First-principles data

Formula; System; Method; Remark; Segregation energy from a substitutional site in bulk MoSi2 (negative if bound) (most stable site) [eV]
carbon substituted on an Si site at the coincidence interface of tetragonal MoSi2(110) with TiN(001); interfacial solute density of one atom per 1.06 nm², 6:12 surface cells in coincidence at 1.7°, TiN side strained by 2.7% and -3.8%; RPBE; "not checked against measurements; an idealized interface, with no sites tried inside the TiN"; -2.04